DFT results

When a surface Mo atom (bonded to O and 10 Mo, and to C of the adsorbate; 1.1 Å below the adsorbate-free surface's top heavy atom) beside intact adsorbed MeCHO on Mo(110) surface with a 1/2 ML (2×1) oxygen overlayer in threefold sites (coverage 0.89 × 10¹⁴ cm⁻²) is calculated with r²SCAN on r²SCAN+rVV10 geometries, the Bader charge of Mo (ground state) is 0.49 e and the Bader charge of Mo (with the core hole, counting its charge) is 0.05 e.